- tetragonal NiPt4 (110) (I4/m), d_slab = 8.6 Å: HSE06 hybrid DFT magnetic moment 0.62 μB/atom
- rhombohedral Cu3Ni2Pt (0001) (R-3m), d_slab = 12.5 Å: GGA-PBEsol magnetic moment 0.15 μB/atom